r2SCAN on r2SCAN+rVV10 geometries run on freestanding ZrO₂ membrane with (111) faces and 5 cation layers, derived from the monoclinic P21/c polymorph, adsorbate density 3 NH₃/49 Å² on each face (remark: not checked against measurements; sensitive to the arrangement of H) finished: absolute vacuum-level difference between the two surfaces = 0.00 eV
LDA on r2SCAN+rVV10 geometries run on Pbcn HfO₂ (101) slab in vacuum (8 cation layers), indexed in a 4.9 × 5.7 × 5.2 Å basis, double-sided H₂O adsorption, 3 per side per 41 Å² cell (remark: not checked against measurements; sensitive to the arrangement of H) finished: absolute vacuum-level difference between the two surfaces = 0.00 eV